Simulation summary

Q: What does r²SCAN on HSE06 geometries give for Fe on Hf's site in monoclinic HfO2 in P21/c (charge 0, spin 2, about C1 symmetry, nucleus: O with 1 Fe at 2.03 Å and 3 Hf at 2.18 to 2.30 Å, 2.03 Å from the atom with the most spin) (remark: the ground state is unsure; in a test radical the isotropic part was over 25% off the all-electron value)?
A: The ¹⁷O A_iso is -4.03 MHz and the ¹⁷O axial hyperfine parameter b with A∥ = a + 2b is 1.35 MHz.

Task: estimate the r²SCAN on HSE06 geometries result for the As_Al defect in sapphire (Al₂O₃) (charge +1, spin 1/2, about C3 symmetry, nucleus: O with 3 Al at 1.87 to 1.99 Å and 1 As at 1.93 Å, 1.93 Å from the atom with the most spin, mean of 3 alike) (remark: this charge is never the stable one; in a test radical the isotropic part was over 25% off the all-electron value).
Answer: ¹⁷O A_iso -110 MHz and ¹⁷O axial hyperfine parameter b with A∥ = a + 2b -24.2 MHz

Q: What does HSE06 give for As on Si's site next to F on O's site in alpha-quartz SiO2 in P3221 (charge -1, spin 1/2, about C1 symmetry, nucleus: O with 1 Si at 1.58 Å and 1 As at 1.90 Å, part of the defect, 1.9 Å from the atom with the most spin) (remark: this charge is never the stable one)?
A: The ¹⁷O A_iso is -25.0 MHz, the ¹⁷O axial hyperfine parameter b with A∥ = a + 2b is -12.0 MHz, the quadrupolar coupling constant χ of oxygen-17 is -3.79 MHz, the quadrupole asymmetry parameter is 0.76, the atomic spin population (Voronoi partitioning) is 0.076 electrons and the l = 0 projected spin population in the atom's PAW sphere is 0.003 electrons.